First-principles data

compound	system	theory	remark	result
cyclo[C(CH2)CHCHCHCHCH]* + O* → cyclo[C(CH)CHCHCHCHCH]* + OH* on Mo(110)	-	harmonic transition-state theory on optB88-vdW//rev-vdW-DF2	the same calculation in rev-vdW-DF2 missed its lab check on barriers	log10 of the site-normalized forward rate constant in s⁻¹ at unit coverages, 200 °C -2.8; log10 of the site-normalized forward rate constant in s⁻¹ at unit coverages, 300 °C -0.1; log10 of the site-normalized forward rate constant in s⁻¹ at unit coverages, 400 °C 1.8; common logarithm of the rate constant of the back reaction in s⁻¹ per site, at 300 °C and unit coverages 8.9
the reaction Ru(C2H5)Cp(CO)2* + H* → RuCp(CO)2* + C2H6* on Ru(0001) precovered with 10.1 H per nm²	1.59 nm² cell	harmonic transition-state theory on RPBE//rev-vdW-DF2	the barrier may be too high, as the path starts above the reactants' lowest state; the search may have missed a lower arrangement of the layer; may be too fast, as any rise to the separated fragments isn't counted	log10 of the site-normalized forward rate constant in s⁻¹ at unit coverages, 200 °C 1.6; log10 of the site-normalized forward rate constant in s⁻¹ at unit coverages, 300 °C 3.6; log10 of the site-normalized forward rate constant in s⁻¹ at unit coverages, 400 °C 5.1